compound & symmetry & theory & 300 K effective density of valence-band states N$_V$ [cm⁻³] & valence-band separation E$_{v1}$ − E$_{v2}$ within the VBM spin channel [eV] & magnitude of the VBM offset between spin channels [eV] \\
\hline
Rb$_3$UPu$_2$Se$_6$ & C2/m, #12 & r2SCAN+rVV10 & 5.4e+20 & 0.00 & 1.98 \\
Ni$_2$ZrSnO$_6$ & R3, #146 & r2SCAN+U & 9.7e+20 & 0.00 & 0.12 \\